{"formula": "RbMnVS₄", "sg": "I4̄", "xc": "PBE", "formation energy [eV/atom]": -0.89}
{"formula": "Ti₂Ta₃Si₃", "sg": "P6₃/mcm", "xc": "r2SCAN", "density [g/cm³]": 9.77, "energy above competing phases [meV/atom]": 47, "cohesive energy [eV/atom]": 6.58, "states at Fermi level [per eV per atom]": 0.82}